Crystal	Symmetry	Case	Theory	Remark	Result
Mg2Cd4S2TeSe3	C2	-	DFT-LDA	-	formation energy per atom -0.75 eV/atom
Fe3 O4	I41/amd, No. 141	Ru_Fe (6-fold site), 1 in 12	DFT (r2SCAN)	-	density of states within about 0.4 eV of the Fermi energy 0.461 states/eV per atom; spin polarisation near the Fermi level -97.94 %; net spin magnetic moment per cell 52 μB; maximum atom-resolved spin moment 3.955 μB
Sr1 Zn2	P6/mmm, No. 191	-	r²SCAN+rVV10	-	density of states within about 0.4 eV of the Fermi energy 0.665 states/eV per atom
I3 Mn1 Rb1	P-1, No. 2	-	DFT (r2SCAN)	-	maximum atom-resolved spin moment 4.217 μB
Ca1 Ir1 Sr2	Pnma, No. 62	(010) face, 14.5 Å film	hybrid DFT (HSE06)	doubtful: it includes the strain energy of another functional's geometry	surface energy 0.39 J m⁻²
Pd4 W1	R-3m, No. 166	-	BEEF-vdW	-	density of states within about 0.4 eV of the Fermi energy 1.131 states/eV per atom
La3Pd6Zn2Al	P-3m1	(10-10) surface, 9.8 Å film	DFT (r2SCAN)	-	density of states within about 0.2 eV of the Fermi energy 0.576 states/eV per atom
Cu1 Hf1 Ir1 Sc1	F-43m, No. 216	-	hybrid DFT (HSE06)	-	calculated bandgap energy 0.00 eV
Cu3 Hf1 Ti1	P4/nmm, No. 129	Sc_Hf, 1 in 8	DFT (PBEsol)	-	density of states within about 0.4 eV of the Fermi energy 0.502 states/eV per atom
Cd2 Cu1 Ga1 S1 Te3	Cm, No. 8	-	DFT (PBEsol)	-	conduction-band effective mass 0.05 mₑ
ordered K2.5Li0.5Sb	R-3m, No. 166	(10-10) face, 5.1 Å film	hybrid DFT (HSE06)	-	calculated bandgap energy 0.46 eV
Al2 Hf1 Pd8	Immm, No. 71	neutral v_Pd (next to 2 Al, 2 Hf and 8 Pd), 33-atom cell	r²SCAN+SOC	-	density of states within about 0.4 eV of the Fermi energy 0.313 states/eV per atom